Simulation summary

At the MS1 level, indium substituting for tin (In_{Sn}) (next to 6 S) in PtSn3S7Se (Cm, monoclinic) (substituted fraction x = 1/6) (remark: doubtful) shows a cell spin magnetic moment of 0.924 Bohr magnetons and a largest on-site spin moment of 0.156 Bohr magnetons.

At the LDA level, lithium substituting for tantalum (Li_{Ta}) in cubic TaKO3 (substituted fraction x = 1/8) shows a cell spin magnetic moment of 4 Bohr magnetons and a largest on-site spin moment of 0.405 Bohr magnetons.

At the vdW-DF-C09 level, rhodium substituting for tantalum (Rh_{Ta}) in M'-type TaYO4 (substituted fraction x = 1/4) shows a cell spin magnetic moment of 2 Bohr magnetons and a largest on-site spin moment of 0.935 Bohr magnetons.

According to r2SCAN, a neutral palladium vacancy (V_{Pd}) in PdK2F4 (P4/mmm, tetragonal) (28-atom host supercell) (remark: doubtful: the moment doesn't fit the electron count, so bands are partly filled on this k-mesh) has a cell spin magnetic moment of 1.665 Bohr magnetons and a largest on-site spin moment of 0.308 Bohr magnetons.

According to LDA, chlorine substituting for sulfur (Cl_{S}) (site 2 of 10) in InZn3CuS5 (P1, triclinic) (dopant: Cl, 5%) (remark: doubtful: the moment doesn't fit the electron count, so bands are partly filled on this k-mesh) has a cell spin magnetic moment of 0.750 Bohr magnetons and a largest on-site spin moment of 0.369 Bohr magnetons.

According to PBEsol, Bi substituting for S (site 1 of 2) in SnHgS2 (P3m1) (1 in 18) (remark: doubtful) has a cell spin magnetic moment of 0.500 Bohr magnetons and a largest on-site spin moment of 0.118 Bohr magnetons.

According to OFR2, Tl substituting for Hg in Ag2HgSnS2Te2 (C2) (1 in 4) (remark: doubtful) has a cell spin magnetic moment of 0.118 Bohr magnetons and a largest on-site spin moment of 0.018 Bohr magnetons.

At the r2SCAN level, a neutral iodine vacancy (V_{I}) (5-fold site) in MgLi2I4 (Cmmm, orthorhombic) (42-atom host supercell) shows a cell spin magnetic moment of 1 Bohr magnetons and a largest on-site spin moment of 0.236 Bohr magnetons.